DFT results

1. Al on Ga's site near the interface of amorphous SiO2 on β-Ga2O3(-201), depth 2.5 Å in β-Ga$_{2}$O$_{3}$ (from interface 1): r2SCAN (remark: one site in one model; a metastable level in HSE06; includes a wider rearrangement of the stack; involves a charge at which the stack's own anions bond to each other; the same calculation in HSE06 missed its lab check) charge transition level (CTL) +2/+1 with the β-Ga$_{2}$O$_{3}$ VBM set to zero 0.35 eV
2. Sn on Ga's site near the interface of amorphous Al2O3 on β-Ga2O3(-201), 0.5 Å into the β-Ga2O3 from interface 1: HISS (remark: one site in one model; a metastable level in HSE06; the same calculation in HSE06 missed its lab check) charge transition level (CTL) 0/-1 with the β-Ga$_{2}$O$_{3}$ VBM set to zero 5.08 eV